First-principles data

formula  symmetry  system  functional  remark  calculated VBM–CBM gap [eV]  experimental value
Ag2VO4  R-3m  no spin  r2SCAN  -  0.00  -
δ′-Ti₂N  -  -  PBEsol  -  0.00  -
K3TbBr6  P21/c  -  r2SCAN+rVV10  4f levels left out  5.08  -
PrClF₂  #62  -  HSE06  4f levels left out  6.42  -
Rb18Ti4O17  P-1  -  HSE06  -  2.04  -
PdSiO3  Pmma  -  HSE06+D3  -  3.13  -
Ca₃In₂P₄  #15  -  HSE06  -  1.91  -
HgCd₆Te₇  #146  -  G0W0 with spin-orbit coupling  -  1.21  -
Mo₃Sb₂O₁₄  #2  -  HSE06  -  2.63  -
MgScInSe₄  #74  -  r2SCAN+rVV10  -  1.19  -
Cu₈WMo₃Te₁₆  #115  -  HSE06  -  0.87  -
Ag₂Ge₁₃O₂₄  #6  -  HSE06  -  0.00  -
CaMg₅O₆  #12  -  HSE06  -  6.17  -
Zr₃Pt₂CuIn₂Sb  #119  -  HSE06  -  0.54  -
Zr16AsO31  P1  -  r2SCAN  -  0.93  -
InGaTe₂  #61  -  HSE06  -  1.17  -
Sr₂BiScO₆  #14  -  HSE06  -  3.87  -
MnFe5Al6  Cmmm  -  r2SCAN  -  0.00  -
Ru₇PtB₁₆  #44  -  r2SCAN  -  0.00  -
TlBa₆Ru₄NbO₁₈  #164  -  r2SCAN+rVV10  -  0.00  -
CoO₂H  #194  -  r2SCAN+rVV10  -  1.66  -
Ba₂PaAs₃  #12  -  an optimally tuned hybrid with spin-orbit coupling  -  1.20  -
pyrite-type MgF₂  -  -  HSE06  -  9.39  MgF2 (P42/mnm): optical gap 11.8 eV (single crystal, approximate one-photon absorption edge)
Ba₄V₂O₈Te  #166  -  G0W0 with spin-orbit coupling  -  3.77  -
Li₂CuSbS₄  #121  -  r2SCAN  -  1.04  -
Ba₂Zn₂As₂O  #115  -  HSE06  -  0.80  -
KLiGe2O5  P21/c  -  HSE06  -  5.13  -
Ba₈Sr₇Ca₈GdTaMo₇O₄₈  #1  -  HSE06  -  3.53  -
Li₂B₆O₉F₂  #9  -  an optimally tuned hybrid  -  10.55  -
CsBi₆Hf₁₅N₁₂  #162  -  PBEsol  -  0.00  -
Li15CuNb2O15  C2/m  -  r2SCAN  -  0.33  -
spinel CdSc₂Se₄  -  -  HSE06  -  1.35  -